First-principles data

Formula & Case & Theory & Spin polarisation near the Fermi level [%] & Largest spin moment on one atom [μB] \\
\hline
L12 VPd$_3$ & La$_\text{V}$, substitution level 1/8 & DFT (r2SCAN) & 56.37 & 1.808 \\